Ga3VO6 (R3) by r2SCAN+U -> net magnetization 0.00 Bohr magnetons per atom
LaYb2N3 (lanthanum ytterbium nitride) (R-3m) by DFT (r2SCAN) -> net magnetization 0.00 Bohr magnetons per atom
Mo1 O6 Si1 Sr1 (P2/c) by DFT (r2SCAN) -> net magnetization 0.00 Bohr magnetons per atom
AuVSe3 (gold vanadium selenide) (P-1) by r2SCAN+rVV10 (remark: the magnetic order is undecided) -> net magnetization 0.21 Bohr magnetons per atom
Cr2Mn3H5 (chromium manganese hydride) (C2/m) by DFT (r2SCAN) -> net magnetization 0.00 Bohr magnetons per atom
DyNiPtO4 (dysprosium nickel platinum oxide) (P-1) by r2SCAN+U (remark: 4f moments left out; the magnetic order is undecided) -> net magnetization 0.07 Bohr magnetons per atom
Ca2BiCl (calcium bismuth chloride) (P63/mmc) by DFT (r2SCAN) -> net magnetization 0.00 Bohr magnetons per atom
FeCo4Al intermetallic (C2/m) by DFT (r2SCAN) -> net magnetization 1.61 Bohr magnetons per atom
YGa3O6 (yttrium gallium oxide) (C2/c) by DFT (r2SCAN) -> net magnetization 0.00 Bohr magnetons per atom
Zn3SnO5 (zinc tin oxide) (Pmc21) by r2SCAN+rVV10 -> net magnetization 0.00 Bohr magnetons per atom
SrNi2N2 (I41/amd) by DFT (r2SCAN) -> net magnetization 0.00 Bohr magnetons per atom
Co2 Fe2 O10 P1 V1 (C2) by r2SCAN+U -> net magnetization 0.00 Bohr magnetons per atom
LaW2As5 (lanthanum tungsten arsenide) (P4/mmm) by r2SCAN+rVV10 -> net magnetization 0.00 Bohr magnetons per atom
V3Cr5Ag2 intermetallic (P4mm) by DFT (r2SCAN) (remark: the magnetic order is undecided) -> net magnetization 0.18 Bohr magnetons per atom
antifluorite Mg2Si by DFT (r2SCAN) -> net magnetization 0.00 Bohr magnetons per atom
MgCr2ZrTe5 (magnesium chromium zirconium telluride) (P-6m2) by r2SCAN+rVV10 (remark: the magnetic order is undecided) -> net magnetization 0.00 Bohr magnetons per atom
TaMoO (tantalum molybdenum oxide) (Pmn21) by DFT (r2SCAN) (remark: the magnetic order is undecided) -> net magnetization 0.00 Bohr magnetons per atom
Zr2Mn3Al (R-3m) by DFT (r2SCAN) -> net magnetization 0.00 Bohr magnetons per atom
InMo2N3 (indium molybdenum nitride) (Cmcm) by DFT (r2SCAN) (remark: the magnetic order is undecided) -> net magnetization 0.00 Bohr magnetons per atom
AgNbO3 (silver niobium oxide) (R-3) by DFT (r2SCAN) -> net magnetization 0.00 Bohr magnetons per atom
Ca2PdZrO6 (calcium palladium zirconium oxide) (P4/mmm) by DFT (r2SCAN) -> net magnetization 0.10 Bohr magnetons per atom
alpha-Hg (R-3m) by r2SCAN+rVV10 -> net magnetization 0.00 Bohr magnetons per atom
BaVSe4 (barium vanadium selenide) (P-1) by DFT (r2SCAN) -> net magnetization 0.00 Bohr magnetons per atom
Mo3Bi intermetallic (I4/mmm) by r2SCAN+rVV10 -> net magnetization 0.00 Bohr magnetons per atom
Cd4BeO5 (cadmium beryllium oxide) (P1) by DFT (r2SCAN) -> net magnetization 0.00 Bohr magnetons per atom
Fe3O4 (P21/m) by r2SCAN+U -> net magnetization 0.00 Bohr magnetons per atom; vs measured: Fe3O4 (inverse spinel, Fd-3m): saturation moment per atom = 0.586 μB (low temperature)
Al2VO4 (P4122) by DFT (r2SCAN) -> net magnetization 0.00 Bohr magnetons per atom
La3Ni4 intermetallic (Cmcm) by DFT (r2SCAN) -> net magnetization 0.00 Bohr magnetons per atom
HgBeSe2 (P3) by r2SCAN+rVV10 -> net magnetization 0.00 Bohr magnetons per atom
Ta2NbO8 (tantalum niobium oxide) (C2) by DFT (r2SCAN) -> net magnetization 0.00 Bohr magnetons per atom
Ga2 La3 O24 Sr5 V6 (Cm) by DFT (PBEsol) -> net magnetization 0.17 Bohr magnetons per atom
ScIn3S6 (scandium indium sulfide) (C2/c) by r2SCAN+rVV10 -> net magnetization 0.00 Bohr magnetons per atom